DFT results

We ran r2SCAN on the (10-1) surface of Ba2GeTe4 (P21/m) and found that its ionization energy is 4.05 eV.

We ran r2SCAN on the (001) surface plane of CaCd2O3 (calcium cadmium oxide) (Cmcm) and found that its ionization energy is 4.84 eV.

When the (001) surface plane of BiScTe3 (bismuth scandium telluride) (P2/m) is calculated with r²SCAN+rVV10, the ionization energy is 5.77 eV.

We ran r²SCAN+rVV10 on the (010) surface plane of LaMoO4 (lanthanum molybdenum oxide) (C2/c) and found that its ionization energy is 3.91 eV.

We ran r2SCAN on the (100) surface plane of Ca2Zr3O8 (calcium zirconium oxide) (C2/m) and found that its ionization energy is 4.63 eV.

We ran r2SCAN on the dimagnesium tricarbide (010) surface (C2/m) and found that its ionization energy is 4.24 eV.

When the (102) surface plane of Zn3MnS4 (zinc manganese sulfide) (I-42m) is calculated with r²SCAN+rVV10, the ionization energy is 6.03 eV.

We ran r²SCAN+rVV10 on the silver tetrathioarsenate (010) surface (Pmn21) and found that its ionization energy is 5.67 eV.